First-principles data

1. clean TiN(100), reaction BuCN → C5H8N* + H* (by C-H scission, on the surface's metal atoms; BuCN = pentanenitrile), cell footprint 1.16 nm²: r²SCAN+rVV10 Bader charge of the reacting Ti atom at the transition state 1.82 e, Bader charge of the reacting C atom at the transition state -0.06 e, Bader charge of the reacting H atom at the transition state -0.19 e
2. fluorinated anatase TiO2(001), with 4.7 terminal F per nm², etch step *TiF + *O + HF(g) + H2O(g) → *TiF-F + *O-H + H2O(g) (HF splitting its H-F bond over TiF and O, with H2O as the proton's relay), simulation cell with a 1.28 nm² cross-section parallel to the surface: r²SCAN+rVV10 (remark: the saddle covers only a later part of the step) Bader charge of the reacting Ti atom at the transition state 2.43 e, Bader charge of the reacting F atom at the transition state -0.69 e